[DFT-r2SCAN] Rb2HgZr3O8 [R3m]: electron effective mass in the ab plane = 0.49 m_e, electron effective mass along c = 1.0 m_e